Task: estimate the rev-vdW-DF2 result for C/RuAl(110) (Al–Ru-terminated surface) (1.3 C/nm², most stable site).
Answer: height of C above the clean surface's top atoms 1.11 Å, distance from C to the nearest Ru 1.86 Å and Bader charge of C -0.81 e